Calculated properties

With PBE+D3(BJ), we obtain for Hf$_2$ZrSe$_4$Te$_2$ [C2/m, no. 12] ((100) biaxial strain, ε = +3.6%) a longest Hf bond length in the first coordination shell of 2.901 Å and an out-of-plane strain normal to (100) of -1.415 %.
Calculations on TiW$_2$NbSi$_4$ [Pmm2, no. 25] with LDA yield a N(E) within ~0.2 eV of E$_F$ of 0.488 states/eV per atom.
With PBE, we obtain for LaAuAl$_3$ [I4mm, no. 107] a volume per atom of 21.1 Å³ per atom.
Calculations on CuAlOSe [R3m, no. 160] with optB88-vdW+U yield a theoretical E$_g$ of 0.00 eV.
With MS2, we obtain for CuAu-ordered GaAlAs2 [P-4m2] (remark: doubtful: it includes the strain energy of another functional's geometry) an energy relative to the Pmc21 phase of -8.51 meV per atom.
Calculations on In$_3$AsSb$_2$ [I$\bar{4}$m2, no. 119] with PBEsol yield a volume per atom of 32.5 Å³ per atom.
With HSEsol, we obtain for PdPtS$_2$ [Pmmm, no. 47] (ordered, space group Pmmm, 33% unlike pairs) (remark: doubtful: it includes the strain energy of another functional's geometry) an energy relative to the Pmm2 ordering of -0.018 meV per atom.
With MACE-MPA-0 (machine-learned potential), we obtain for KLaSn$_2$O$_6$ [P4/mmm, no. 123] ((001) biaxial strain, ε = +1%) a strain-induced change in total energy of 2.382 meV per atom and an average in-plane stress (σ$_{xx}$ + σ$_{yy}$)/2 (tensile > 0) of 2.719 GPa.